Calculated properties

crystal	symmetry	system	theory	work function Φ [eV]
triclinic Ca2Sc4O7	P-1	(-112) face	r2SCAN	2.60
RhPt	R-3m	(01-12) surface	r2SCAN	5.47
hexagonal Hf4AsN4Br2	P6_3/mmc	(0001) face	r2SCAN+D4	5.74
Ho4Sb3	I4/mmm	(110) surface	PBEsol	3.73
L12 HfPt3	Pm-3m	(211) face	r2SCAN	4.81
orthorhombic TaNiOs	Pnma	(012) face, no spin	r2SCAN	4.54
tetragonal InPb2Bi	I4/mmm	(112) face	r2SCAN	3.93
rhombohedral Fe4CoNi2	R-3m	(10-11) face	r2SCAN	4.05